Within rev-vdW-DF2, the band of the symmetric Si-H stretch of SiH3 bonded to Si (one mode per cell) at the reacting site after the step SiH3Cl(g) → SiH3* + Cl* (at two bonded surface atoms (bare Si and bare Si)) on otherwise H-terminated Si(110) (simulation cell of 1.3 nm²) (remark: the product may have lower forms) is found to have a mean length of the stretching bonds of 1.497 Å.
Within DLPNO-CCSD(T)/CBS//B3LYP-D4 plus ωB97M-V/SMD solvation, the aqueous reaction of the HF2⁻ ion with Al(OH)2(H2O)–OSi(OH)3 (a molecular model of aluminum silicate) to cleave the Al–O linkage (3 additional explicit water molecules, 1 M etchant, pathway in which the metal first binds the incoming group) (remark: this method missed its lab check; the metal has fewer neighbors than in many solids, so may react far more easily than its film; the metal may hold too few waters; ωB97M-V's barriers on metals are below measured ones; forms with a further bridge, which can be much lower, were left out) is found to have a Gibbs energy barrier at 25 °C (largest rise from the reactants or any minimum reached first) of 69.7 kJ/mol and a log10 of the Eyring rate per bond in s⁻¹ (25 °C, 1 mol/L of etchant) of 0.6.
An O atom (bonded to 2 In and 2 Zn at 1.94 to 2.21 Å) in amorphous In-Ga-Zn oxide (In:Ga:Zn = 1:3:6) (defect-free, quenched sample 1) was studied in r²SCAN (remark: such values missed their lab check; a learned potential made the glass; the sign means little, as η is near 1), where its quadrupole coupling C_Q of ¹⁷O equals -1.51 MHz and its field-gradient asymmetry η equals 0.91.
Within r²SCAN, an asymmetric 69-degree grain boundary with boundary planes (-7 -1 -4) and (-1 -2 3) in theta-phase CuAl2 (remark: not checked against measurements; a lower structure may exist) is found to have a grain boundary energy of 0.42 J/m².
Within ωB97M-V//ωB97X-D3(BJ), the gas-phase DI channel e⁻ + InCl3(AsH3) → 2e⁻ + InCl2(AsH3)⁺ + Cl (remark: not checked against measurements) is found to have a thermochemical threshold energy at 0 K of 10.93 eV.
the reaction MoCp(CO)(NO)* → MoCp(NO)* + CO* on Mo(110) was studied in optB88-vdW//rev-vdW-DF2 (remark: the same calculation in rev-vdW-DF2 missed its lab check), where its activation barrier from the adsorbed reactant equals 0.86 eV.
polar orthorhombic HfO2 (space group Pca2₁) ((001) film, +1% biaxial strain, homogeneous switching via the tetragonal phase) was studied in HSE06 on r²SCAN+rVV10 geometries, where its calculated band gap (at the transition state) equals 6.43 eV.
Within scalar-relativistic r²SCAN, an isolated pair of neutral Ti and Y atoms (lowest electronic state found, head-on collision, by centre-of-mass energy) (remark: not checked against measurements) is found to have a distance of closest approach (at 1000 eV) of 0.570 Å and a distance of closest approach (at 3000 eV) of 0.3914 Å.
Within one-shot HSE06 on r²SCAN+rVV10 orbitals and geometries, a vacuum-separated ZrO2 (110) slab containing 8 cation layers and constructed from the monoclinic structure (space group P21/c) (before adsorption) (remark: not checked against measurements) is found to have a surface energy (mean of both faces) of 1.37 J/m2 and an energy relative to the bulk monoclinic (P21/c) phase of 412.7 meV per cation.
Within r²SCAN+rVV10, AlN(0001) having three Al–NH2 and one Al–NH3 per four top-layer Al atoms, with 6.0 Al–NH2 per nm² then converted to Al–Cl (cell area 1.00 nm²) (remark: a rebuilt layer, which a real surface needn't reach; the polar slab has an unscreened field) is found to have a shift of the vacuum level from the unmodified surface (against the potential deep in the slab) of 2.15 eV.
Within RPBE-D3//r²SCAN+rVV10, EtNH2 adsorbed on Si0.5Ge0.5(100)-(2×1), with one H on each dimer atom (coverage 0.82 × 10¹⁴ cm⁻², molecular state) (remark: not checked against measurements; one random arrangement of the alloy) is found to have an adsorption energy (negative if bound) of -0.30 eV.
a shorted capacitor of polar (Pca21) Hf0.5Zr0.5O2 (111) between Si-ended CoSi2(111) electrodes (6 cation planes thick, ordered alloy, fluorite-type CoSi2 strained to fit the film, abrupt single-domain model, polarization counted from cubic fluorite) was studied in PBEsol on r²SCAN+rVV10 geometries (remark: the same calculation in HSE06 missed its lab check), where its electron barrier (interface that the polarization points away from) equals 1.24 eV, its electron barrier (interface that the polarization points toward) equals 1.28 eV, its hole barrier (interface that the polarization points away from) equals 2.81 eV and its hole barrier (interface that the polarization points toward) equals 2.77 eV.